Simulation summary

formula	symmetry	case	theory	E_vac − E_F [eV]
NaW3Si6	P4/mmm	(001) surface	r2SCAN+rVV10	2.7